## third intermediate in the aqueous cleavage of the Si-C bond of SiF3-C(SiH3)3 (a cluster model of SiC or SiCO) by F⁻, 3 further explicit waters, etchant at 1 mol/L, associative path; at this point: with the bond broken and a new group on the center
B3LYP-D4/C-PCM results
distance between the central Si and the leaving C: 5.638 Å
Si–O bond distance (new bond): 1.833 Å
bond angle between the newly attached and departing groups: 38 deg

## the reaction CH3CH2I* → CH2CH2I* + H* on Rh(111) precovered with 3.0 CH2CHCH2 per nm², 1.01 nm² cell
harmonic transition-state theory on rev-vdW-DF2 results
remark: this method missed its lab check on clean surfaces' barriers
decadic logarithm of the forward rate coefficient in s⁻¹ at 200 °C: 2.1
decadic logarithm of the forward rate coefficient in s⁻¹ at 300 °C: 3.7
decadic logarithm of the forward rate coefficient in s⁻¹ at 400 °C: 4.9

## a 6-atom Pt cluster on θ-TaN(0001), with a full layer of NH in the places of the next N, lowest form found, unreacted with the surface
RPBE results
remark: the same calculation in r2SCAN+rVV10 missed its lab check; a lower flat form between the capping groups may have been missed; another search's cluster is lower in this method; a larger cell may hold a lower, longer shape; rests on an intact structure that is metastable against reacting with the surface; an idealized termination
average adatom–adatom binding energy per atom of the cluster, isolated-adatom reference (positive = attractive): 1.88 eV
E_(N−1) + E$_1$ − E$_N$ (adsorbed clusters and isolated adatom): 2.34 eV
energy per atom relative to the bulk metal: 1.79 eV
average binding energy per atom of the supported cluster, free-atom reference (positive = bound): 3.04 eV
splitting energy into 4-atom + 2-atom adsorbed clusters: 3.27 eV
splitting energy into 3-atom + 3-atom adsorbed clusters: 2.26 eV

## gas-phase ion-pair formation e⁻ + NbCl5(NCMe) → NbCl4(NCMe)⁺ + Cl⁻ + e⁻, NCMe: acetonitrile
B2GP-PLYP-D3(BJ)//ωB97X-D3(BJ) results
remark: not checked against measurements
thermochemical threshold E$_{th}$(0 K): 6.40 eV

## β-Ga$_2$O$_3$, interstitial Li adjacent to substitutional Fe on the Ga site, in its lowest form at each charge
HSE06 results
remark: the pair may not be bound; not checked against measurements
relaxation volume in charge state +2 with the Fermi level at the valence band maximum: 5.1 Å³
V$_{rel}$ (q = +2, E$_F$ = CBM): 20.0 Å³

## TiCpCl3 adsorbed on Al-terminated γ-TiAl(110) precovered with 7.3 CH3 per nm², 1.37 nm² cell
RPBE//rev-vdW-DF2 results
remark: the same calculation in rev-vdW-DF2 missed its lab check on clean surfaces; the surface itself rearranges; may include the slab's own magnetism; the layer rearranges into a lower form than its reference
adsorption energy ΔE$_{ads}$ (exothermic negative): 0.55 eV
coverage-induced change in adsorption energy from the clean surface (positive if weaker): 0.77 eV

## SiCl$_4$/CoSi(100) adsorption system (Co/Si-terminated, 3.4 CO/nm² preadsorbed), 1.17 nm² cell
rev-vdW-DF2 results
shortest Cl-Co distance (adsorbate Cl, surface Co): 2.38 Å
longest intra-adsorbate Cl-Si bond length: 2.09 Å

## Zr [P6$_3$/mmc, #194], bound vacancy–fluorine pair
r2SCAN results
remark: not checked against measurements
log₁₀ c$_v$ for 50% F trapping at 100 °C (c$_v$ in vacancies per host atom): -8.4
log₁₀ c$_v$ for 50% F trapping at 400 °C (c$_v$ in vacancies per host atom): -5.0
log₁₀ c$_v$ for 50% F trapping at 800 °C (c$_v$ in vacancies per host atom): -3.5

## RuO$_2$ [P4$_2$/mnm, #136], diffusion of interstitial F, in the fastest direction, along [001], under 1 bar each of HF and H2, as if the solution stayed dilute and no compound formed
RPBE + harmonic transition-state theory on rescaled r2SCAN geometries and vibrations results
remark: not checked against measurements; run without spin, though r2SCAN would give the crystal moments; one saddle of the network is mostly a move of host atoms, with an assumed prefactor; an unconverged hop may be higher; a lower path may have been missed
log10 permeability in atoms/(m·s) at 100 °C: -50.6
log10 permeability in atoms/(m·s) at 400 °C: -20.3
log10 permeability in atoms/(m·s) at 800 °C: -6.1

## abstraction reaction Co(TMEDA)Cl$_2$ + Cl -> Co(CH$_3$N(CH$_2$)CH$_2$CH$_2$N(CH$_3$)CH$_3$)Cl$_2$ + HCl (gas phase), tmeda: tetramethylethylenediamine
PBE0-D3(BJ) on a saddle from the learned potential OrbMol-v2 results
remark: not checked against measurements; DFT didn't confirm this saddle
E(TS) − E(separated reactants), triplet path: -1.0 kJ mol⁻¹

## non-crystalline In–Ga–Zn oxide with [In]:[Ga]:[Zn] = 1:1:2, Ga atom (neighbours O at 1.84, 1.84, 1.88 and 1.90 Å; nearest metal In at 3.08 Å; 6.63 Å from the defect) at an O vacancy holding one H (charge 0; as H on metal; the missing O was bonded to 2 Ga and 1 Zn; nearest metals Ga at 1.5 Å, Zn at 2.0 Å, In at 3.0 Å, Zn at 3.2 Å and Zn at 3.3 Å)
LAK on r2SCAN geometries results
remark: not checked against measurements; a learned potential made the glass; the isotropic part lacks core polarization; this form is never the stable one in HSE06
isotropic hyperfine parameter for ⁶⁹Ga: 143 MHz
⁶⁹Ga hyperfine tensor principal component with the smallest absolute value: 138 MHz
⁶⁹Ga hyperfine coupling A$_{yy}$ (intermediate-magnitude principal value): 138 MHz
⁶⁹Ga hyperfine tensor eigenvalue of greatest magnitude: 153 MHz

## F-43m AlP containing 7.6×10²⁰ cm⁻³ of S_P defects (3.12% of P sites), periodic array of neutral dopants, at the undoped r2SCAN lattice, no spin-orbit coupling
HSE06 on r2SCAN geometries results
remark: not checked against measurements
ΔE$_V$ on doping (host-core aligned): -0.058 eV
remaining spectral weight at the top of the valence band: 98 %
S character of the VBM: 0.9 %
shift of the conduction band minimum on doping, referenced to the host atomic cores: -0.064 eV
unfolded weight at the conduction band edge E$_c$: 99 %
proportion of the CBM wavefunction residing on S: 2.3 %

## clean Al(111) single-crystal surface, ordered monolayer of the phosphonic acid C4H11O3P (R-PO(OH)2 → RPO3H* + ½ H2, R = butyl), 4.84 molecules per nm², 1 per cell
rev-vdW-DF2 results
remark: not checked against measurements; a thicker slab binds a little more weakly
average reaction energy per adsorbate (uncoated surface and gas as reference, negative = favourable): -2.68 eV
reaction energy per unit area relative to the uncoated surface and gas-phase molecules (negative = favorable): -13.0 eV/nm²

## α-Al$_2$O$_3$, O vacancy adjacent to substitutional La on the Al site, net spin 0 μB at charge +2 and 1 μB at charge +1, in a metastable form at charge +1
HISS results
remark: such barriers missed their lab check, and real ones can be far lower
classical electron capture barrier at charge +2 from the configuration coordinate diagram: 1.64 eV
Marcus barrier for conduction-band electron capture by the +2 charge state: 1.37 eV
classical hole trapping barrier from configuration-coordinate potential energy curves, defect charge +1 before capture: 2.12 eV
Marcus hole-capture barrier, q = +1: 2.00 eV

## α-cristobalite SiO$_2$(101) surface with 4.9 single silanol groups per nm², band of the rock of CH3 bonded to C (mixed with the rock of CH2 bonded to C and O; the highest in wavenumber of 3 such; 3 modes per cell) at the reacting site after the step O-H* + Hf(OEt)4 → O-Hf(OEt)3* + EtOH, 1.6 nm² cell
rev-vdW-DF2 results
remark: not checked against measurements; the product may have lower forms
integrated IR absorption intensity per cell, polarised along the surface normal: 26 km/mol

## Ge(111), with one H on each top Ge atom, ordered monolayer of the alkene C8H8 (Ge-H* + R-CH=CH2 → Ge-CH2CH2R*, R = phenyl)
rev-vdW-DF2 results
remark: this kind of calculation missed its lab check
molecular surface concentration (3.61 or 4.81, whichever has the lower energy per molecule): 3.61 molecules/nm²

## GaN, substitutional Li on the Ga site adjacent to substitutional Fe on the Ga site, charge +1, spin 3, about Cs symmetry, nucleus: Ga with 4 N at 1.93 to 1.95 Å, 5.57 Å from the atom with the most spin, mean of 2 alike
DD-PBE0 on HSE06 geometries results
remark: may be spin-contaminated; the isotropic part lacks core polarization
Fermi contact term for ⁶⁹Ga: -16.9 MHz
⁶⁹Ga anisotropic hyperfine parameter b (A∥ = a + 2b): 0.35 MHz

## P-doped ZnO (P63mc, 2.78% of Zn sites substituted, 1.2×10²¹ cm⁻³), periodic array of neutral dopants, at the undoped r2SCAN lattice, site symmetry m, no spin-orbit coupling
HSE06 on r2SCAN geometries results
remark: not checked against measurements; another form is close in energy, and other methods may prefer it
electron–dopant scattering potential (rms matrix element × cell volume) for states 0.60 Å⁻¹ apart and 1.05 eV from the band edge: 160 eV Å³

## the gas-phase ligand exchange MoOF4 + Al(N(CH3)2)3 → MoO(N(CH3)2)F3 + Al(N(CH3)2)2F
r2SCAN-D4//ωB97X-D3(BJ) results
remark: not checked against measurements
enthalpy of reaction at 298 K: -95.6 kJ mol⁻¹

## HfB$_2$ [P6/mmm, #191], Os diffusion by exchange with a vacancy, on Hf's site, paired with a vacancy of Hf, rich limits set by the pure elements or spontaneous vacancies, ignoring other compounds
optB86b-vdW on r2SCAN geometries results
remark: the same calculation in r2SCAN missed its lab check; may not be converged with the cell's size; an upper bound; diffusion in real samples may be far faster
activation energy of diffusion with equilibrium vacancies, Hf-rich: 9.50 eV
activation energy of diffusion with equilibrium vacancies, B-rich: 6.38 eV

## first reaction intermediate for F⁻(aq) cleaving the Si-Si bond of Si(SiH$_3$)(OH)$_2$-SiH$_3$ (a silicon cluster model), 6 further explicit waters, etchant at 1 mol/L, associative path; at this point: adduct
B3LYP-D4/C-PCM results
internuclear distance of the scissile Si–Si bond to the leaving group: 2.428 Å
Si–F bond distance (new bond): 1.824 Å
bond angle between the newly attached and departing groups: 178 deg

## non-crystalline In–Ga–Zn oxide with [In]:[Ga]:[Zn] = 3:1:1, O atom (neighbours Zn at 1.96 Å (which has 4 O), Zn at 2.05 Å (4 O), In at 2.15 Å (6 O), In at 2.21 Å (6 O)), defect-free, quenched sample 5, 1 eV broadening, energy scale calibrated to ZnO's measured peak
r2SCAN with a full core hole results
remark: such values missed their lab check; a learned potential made the glass
leading-edge position of the O K-edge XAS at σ$_{abs}$ = 0.25 Mb: 531.97 eV
center of gravity of the O K-edge absorption from 528 to 548 eV: 538.30 eV
position of the 1st of 2 absorption peaks at the O K edge: 534.0 eV
E$_{peak}$ (O K-edge XAS, 2nd of 2 peaks): 537.6 eV

## the reaction AlH3(N(CH3)3)* → AlH3* + N(CH3)3* on Al/Ni-terminated NiAl(110) precovered with 1.2 iPr-amd per nm², 1.64 nm² cell, iPr-amd: N,N'-diisopropylacetamidinate
r2SCAN+rVV10//rev-vdW-DF2 results
remark: the same calculation in rev-vdW-DF2 missed its lab check on clean surfaces' barriers; only an estimate, as no saddle converged; the clean surface's cell may differ in width; the clean surface's value is doubtful
transition-state destabilisation relative to the clean surface, both energies referenced to the gas (positive = less stable): 0.37 eV

## non-crystalline In-Zn oxide of metal composition In:Zn = 1:2, O atom (bonded to 4 In; 2.77 Å from the defect) at interstitial H (charge -1; as H on metal; nearest metals Zn at 1.6 Å, In at 2.2 Å, Zn at 2.4 Å, In at 3.1 Å and Zn at 3.1 Å)
LAK on r2SCAN geometries results
remark: such values missed their lab check; a learned potential made the glass; usually not the lowest form at this charge
electric quadrupole coupling constant C_Q of the O-17 nucleus: -2.45 MHz